DFT results

Q: What does PBEsol give for orthorhombic manganese cobalt fluoride MnCoF$_{4}$ (space group Cmmm, No. 65) (remark: not the ground state; without LO-TO splitting)?
A: The highest phonon wavenumber at q = 0 (without LO–TO splitting) is 464 1/cm.

Task: estimate the r²SCAN result for the (100) surface of tetragonal ZrGeTe (space group P4/nmm, No. 129) (7.7 Å film).
Answer: surface energy per unit area 1.20 J/m2

Q: What does r²SCAN+D4 give for chlorine on the selenium site (Cl$_\text{Se}$) in β-InSe (1 in 16) (remark: doubtful: it includes the strain energy of another functional's geometry)?
A: The energy of substitution is 0.49 eV.

Q: What does r²SCAN give for silicon on the antimony site (Si$_\text{Sb}$) in orthorhombic lithium strontium antimonide LiSrSb (space group Pnma, No. 62) (1 in 8)?
A: The energy of substitution is 2.73 eV.